With transition-state theory on RPBE//r²SCAN+rVV10, we obtain for the reaction O-GaMe2* + H2O → O-GaMe(OH)* + CH4 (co-reactant's ligand exchange; following O-H* + GaMe3 → O-GaMe2* + CH4; the grafted Ga is bonded to one O and one OH of the surface) on monoclinic HfO2(-111) bearing 2.3 terminal OH and 2.3 bridging OH per nm² (hydroxylated) (1.31 nm² cell) (remark: r2SCAN+rVV10 missed its lab check on barriers; a higher saddle may lie on the way; the barrier may be largely the molecule's release from another site) a log_10 r for barrier crossing from the gas phase (r in s⁻¹ per unoccupied site, p = 1 Torr, T = 300 °C) of -2.3, a log_10 r for barrier crossing from the gas phase (r in s⁻¹ per unoccupied site, p = 1 Torr, T = 400 °C) of -1.8, a log10(k_f/s⁻¹) at 100 °C starting from the adsorbed pre-reaction complex of -2.3, a log10(k_f/s⁻¹) at 200 °C starting from the adsorbed pre-reaction complex of 0.8, a log10(k_f/s⁻¹) at 300 °C starting from the adsorbed pre-reaction complex of 2.9 and a log10(k_f/s⁻¹) at 400 °C starting from the adsorbed pre-reaction complex of 4.3.
Calculations on a metal with a share of the trapped electrons at an O vacancy (charge 0) in a-In–Ga–Zn–O with cation ratio In:Ga:Zn = 2:1:2 with HSE06 on r²SCAN geometries (remark: such values missed their lab check; a learned potential made the glass; some sites may ionize in a larger cell; some sites include a lasting rearrangement of the glass) yield a maximum magnitude of C_Q(⁷¹Ga) over 16 such Ga sites of 35.5 MHz, a 1σ spread in the absolute ⁷¹Ga quadrupole coupling constant C_Q across 16 sites where the atom is Ga of 6.2 MHz and a mean magnitude of the ⁷¹Ga quadrupole coupling constant C_Q over the 13 sites bonded to 3 O of 18.7 MHz.